Computed values

zinc telluride, germanium at the zinc position (GeZn), neutral defects, 1 × 10²⁰ cm⁻³, 300 K, RTA | r²SCAN + T-matrix and Boltzmann transport (remark: this method missed its lab check) | frequency at which the cumulative κL reaches 50% of its total: 1.6 THz | MFP at the 50% point of the phonon thermal conductivity accumulation function: 66 nm